1. inverse perovskite Ti3InN, -2% biaxial strain in the (001) plane: DFT-PBEsol volume 14.2 Å³/atom
2. MgZn2S3 [I-4m2], at 1 GPa: DFT-HSE06 calculated band gap 3.74 eV
3. Cs4SSe [R-3m, #166]: DFT-PBEsol volume 45.3 Å³/atom
4. CaAuAg3 [I4mm, #107]: r2SCAN+D3(BJ)-ATM density of states within about 0.2 eV of the Fermi level 0.374 states/eV per atom
5. Si2CSn [Fmm2], +1.2% biaxial strain in the (001) plane: optB88-vdW calculated band gap 0.00 eV
6. Sr2AuO2Br [R-3m, #166], on the lattice of Ba2AuO2Br: RS-DDH calculated smallest direct gap 4.786 eV
7. PtCu [Pm-3m]: DFT-PBEsol volume 13.2 Å³/atom
8. K2Na3H5 [C2/m, #12]: DFT-r2SCAN lattice constant a 12.61 Å, lattice constant b 3.674 Å, lattice constant c 9.091 Å, density 1.460 g/cm³, mean distance to the nearest neighbour 2.406 Å, β of the conventional cell 124.7 °
9. KLiTe [Pnma, #62]: PET-OMat-S (machine-learned potential) (remark: without LO-TO splitting) highest zone-center phonon frequency 286 cm-1
10. YScZn2 [Fm-3m, #225]: vdW-DF3-opt2 volume 20.1 Å³/atom
11. Bi3SbSSeTe4 [Cm, #8]: r2SCAN+D3(BJ) formation energy -0.26 eV/atom
12. Mg2CdHgSe4 [Pm, #6], +1% biaxial strain in the (100) plane: DFT-r2SCAN lowest optical phonon at the zone centre (negative if imaginary) 20.90 cm⁻¹
13. Sb2Te2SeS [P-1]: DFT (LDA) shear modulus (Hill average) 13.43 GPa, Young's modulus (Hill average) 34.86 GPa, highest zone-centre vibration of the computed cell 274.5 cm⁻¹, energy of mixing from SbTeSe and SbTeS in the C2/m structure 3.373 meV/atom, Poisson's ratio (Hill average) 0.298, longitudinal speed of sound in a polycrystal 2.763 km/s
14. Cu2YGaS4 [I-4, #82]: DFT-r2SCAN density 4.131 g/cm³, mean distance to the nearest neighbour 2.343 Å, lattice constant a 5.430 Å, lattice constant c 11.29 Å, mean distance from the Y site to its 4 nearest neighbours 2.604 Å
15. CsRbHfCl6 [F-43m, #216]: DFT-r2SCAN (remark: doubtful) mean electron effective mass 2.01 m_e
16. AgSnGaF6 [P3, #143]: r2SCAN+rVV10 bulk modulus 40 GPa